Simulation summary

Q: What does r2SCAN meta-GGA give for diffusion of the pair of substitutional Sn and a vacancy on Si sites along the (113) twin boundary in C54 TiSi2 (conventional cell with a the shortest and c the longest edge) (remark: not checked against measurements)?
A: The segregation energy from the same defect in bulk TiSi2 (negative if bound) is -2.71 eV.